formula & system & functional & remark & free energy of adsorption with harmonic vibrational contributions at 200 °C and 10 Pa [eV] & free energy of adsorption with harmonic vibrational contributions at 300 °C and 10 Pa [eV] & free energy of adsorption with harmonic vibrational contributions at 400 °C and 10 Pa [eV] \\
\hline
PH$_3$* on Al/Ru-terminated RuAl(110) & - & RPBE//rev-vdW-DF2 & the same calculation in rev-vdW-DF2 missed its lab check on binding energies; some starts fell apart, so it may be short-lived & -0.08 & 0.14 & 0.36 \\
adsorbed CH$_3$NCH$_2$ on θ-CuAl$_2$(101) with mixed Al/Cu termination & - & r²SCAN+rVV10//rev-vdW-DF2 & the same calculation in rev-vdW-DF2 missed its lab check on binding energies & -0.41 & -0.13 & 0.14 \\
AlH2(MeCp) adsorbed on Al-terminated D023-ZrAl3(110) & - & rev-vdW-DF2 & this method missed its lab check on binding energies & -1.14 & -0.85 & -0.55 \\
CpH adsorbed on Al-terminated NiAl(100) & - & rev-vdW-DF2 & this method missed its lab check on binding energies & -1.30 & -1.00 & -0.71 \\
Ir(cod)Cp adsorbed on Ir(211) & cod: 1,5-cyclooctadiene & rev-vdW-DF2 & this method missed its lab check on binding energies; an adsorbate's ring lies on the surface, and has nearly left its metal & -2.50 & -2.19 & -1.88 \\
cod adsorbed on Al/Cu-terminated η2-CuAl(001) (axes b < c < a) & cod: 1,5-cyclooctadiene & rev-vdW-DF2 & this method missed its lab check on binding energies & -0.03 & 0.25 & 0.53 \\